Simulation summary

formula & space group & method & result \\
\hline
AmHP4O12 & P-1 & r²SCAN & V$_{zz}$ at the H nucleus 3.00 ×10²¹ V/m²; quadrupole asymmetry parameter for hydrogen 0.11; unsigned quadrupole coupling constant (QCC) of H 0.207 MHz; maximum hydrogen nuclear quadrupole resonance (NQR) frequency 0.161 MHz \\
Mg4Au2Zn & R-3m & r²SCAN & unscreened intraband plasma energy 6.46 eV; minimum unscreened plasma energy over polarizations 5.89 eV; lowest-energy plasmon 9.25 eV; plasmonic figure of merit −ε′/ε″ at 633 nm 0.70; α$_{s}$ (opaque sample) 22 %; VLT (10 nm film) 18 % \\
CuPtTiMg & F-43m & r²SCAN & total DOS at the Fermi energy calculated with SOC 0.71 per eV per atom; SOC-corrected cohesive energy 4.41 eV per atom \\
Sr$_{3}$GeO$_{5}$ & I4/mcm & r2SCAN shifted to the HSE06 gap & refractive index extrapolated to infinite wavelength 1.81; high-frequency dielectric constant 3.29; index of refraction at 589 nm 1.84; optical birefringence (λ → ∞) 0.009; Δn(589 nm) 0.010; Abbe number V$_{d}$ 46 \\
Al$_{9}$Ir$_{2}$Y & I4$_{1}$/amd & r²SCAN & reflectivity at 450 nm 56 %; reflectivity at 550 nm 60 %; reflectivity at 633 nm 59 %; reflectivity at 650 nm 58 % \\
C$_{6}$H$_{16}$Cl$_{2}$CuN$_{8}$O$_{2}$S$_{2}$ & P2$_{1}$/c & r2SCAN+rVV10 & V$_{zz}$ at the Cu nucleus -11.5 ×10²¹ V/m²; quadrupole asymmetry parameter for copper 0.18; unsigned quadrupole coupling constant (QCC) of Cu 60.9 MHz; maximum copper nuclear quadrupole resonance (NQR) frequency 30.6 MHz; V$_{zz}$ at the O nucleus -12.8 ×10²¹ V/m²; quadrupole asymmetry parameter for oxygen 0.83 \\
NiN$_{2}$Se$_{2}$ & C2/m & r²SCAN & E$_{g}$ (r2SCAN, no SOC) 0.18 eV \\
AlCaSr$_{2}$ & P4mm & r²SCAN & V/N 40 Å^3/atom \\
BiSc$_{2}$P & R-3m & r²SCAN & average interband ε₂ between 800 and 2500 nm 12 \\
Sc$_{4}$SbPTe$_{2}$ & P2/m & r²SCAN & elastic stiffness C11 134 GPa; elastic stiffness C12 40.3 GPa; elastic stiffness C13 49.4 GPa; elastic stiffness C22 135 GPa; elastic stiffness C23 48.7 GPa; elastic stiffness C33 122 GPa \\
Sr2RhPtZn & Imm2 & r²SCAN & bulk modulus K 70 GPa \\
NbSbF$_{10}$ & P-1 & r2SCAN+rVV10 & unsigned quadrupole coupling constant (QCC) of Sb 123 MHz; maximum antimony nuclear quadrupole resonance (NQR) frequency 34.1 MHz \\
YZnInTe3 & P21/m & r2SCAN+rVV10 shifted to the HSE06 gap & refractive index extrapolated to infinite wavelength 3.10; high-frequency dielectric constant 9.59; index of refraction at 589 nm 3.63; optical birefringence (λ → ∞) 0.064; Δn(589 nm) 0.081; photon energy at which the direct absorption coefficient reaches 1 μm⁻¹ 1.46 eV \\
Tl$_{2}$Pd$_{3}$P$_{4}$O$_{14}$ & Imma & r²SCAN & electron DOS mass m$_{de}$ 2.6 m0; effective density of states in the conduction band at 300 K 1.1e+20 cm^-3; splitting between the lowest and second-lowest conduction bands 0.09 eV; hole effective mass 7.3 m0; m$_{dh}$* 6.3 m0; N$_{v}$ at 300 K 4e+20 cm^-3 \\
Au$_{2}$AsTe & Cm & r2SCAN+rVV10 & ρλ figure of merit along the worst transport axis 78.9 ×10⁻¹⁶ Ω m² \\
In$_{2}$TlLi$_{3}$O$_{6}$ & C2/m & r²SCAN & NN Li–O separation 2.15 Å; NN In–O separation 2.19 Å; NN Tl–O separation 2.28 Å \\